DFT results

Compound & Symmetry & Theory & Softest optical mode frequency at q = 0 (negative if unstable) [cm-1] \\
\hline
Ga₂B₂P₃Sb & No. 160 & GGA-PBEsol & 66.70 \\